Simulation summary

When CaSrSb (space group I4/mmm, #139) is calculated with DFT (r2SCAN) (remark: without LO-TO splitting), the top optical phonon is 180 cm-1. When Sc9Hf2Zr (space group Immm) (-1.5% uniaxial strain along [010]) is calculated with DFT (r2SCAN), the density of states within about 0.4 eV of the Fermi level is 1.493 states/eV per atom, the energy relative to the unstrained cell is 0.458 meV/atom and the uniaxial stress, positive in tension is -0.597 GPa.